r²SCAN+SOC gives SnGe4CSi14 (P1) an electron effective mass m* of 0.28 m0.

PBEsol gives InAlO3 (Cm) an electron effective mass m* of 0.26 m0.

optB88-vdW gives monoclinic Al6 As5 P1 (Cm, no. 8) (remark: doubtful) an electron effective mass m* of 0.32 m0.

rev-vdW-DF2 predicts that rhombohedral Bi1 Ge1 Sb1 Se4 (R3m, no. 160) has an electron effective mass m* of 0.17 m0.

PBE gives monoclinic Bi3 Cl1 O4 P1 Sb1 (Cm, no. 8) an electron effective mass m* of 0.35 m0.

LDA gives VCoSi (F-43m) an electron effective mass m* of 0.33 m0.

revPBE+D3(BJ) gives Ca10ZnCdO12 (C2/m) an electron effective mass m* of 0.44 m0.

BLYP predicts that monoclinic Al6 As4 P1 Sb1 (Cm, no. 8) has an electron effective mass m* of 0.18 m0.

PBEsol predicts that monoclinic Al2 Cd1 Se4 (C2, no. 5) has an electron effective mass m* of 0.18 m0.

PBEsol predicts that a sheet of monoclinic Mo4 S1 Se7 (Cm, no. 8) (2-layer slab) has an electron effective mass m* of 0.56 m0.

PBEsol predicts that rhombohedral Cd1 Ge2 O6 Zn1 (R3, no. 146) has an electron effective mass m* of 0.18 m0.

r2SCAN predicts that NaLiLa2Ti4O12 (I4/mmm) (remark: doubtful) has an electron effective mass m* of 0.66 m0.

PBE+D3(BJ) predicts that monoclinic Mo1 Te4 W1 (Cm, no. 8) (remark: doubtful) has an electron effective mass m* of 0.45 m0.

revTPSS gives tetragonal Ga1 N3 Sc2 (I4/mmm, no. 139) an electron effective mass m* of 0.25 m0.

LDA gives MgCdZn2SeTe3 (Pm) an electron effective mass m* of 0.08 m0.

r2SCAN predicts that 1T-SnSSe has an electron effective mass m* of 0.33 m0.